DFT results

Na2LiTaO4 in Cm; BLYP (remark: doubtful: the cell and its end members may not have kept one structure); enthalpy of mixing ΔH_mix from the C2/m end members Li3TaO4 and Na3TaO4: 17.46 meV per atom